According to OFR2, Cu4Ge2SeSTe4 in Cm (remark: doubtful: it includes the strain energy of another functional's geometry) has an E_mix (ref. Cu2GeSeTe2 and Cu2GeSTe2, both Imm2) of 1.171 meV per atom.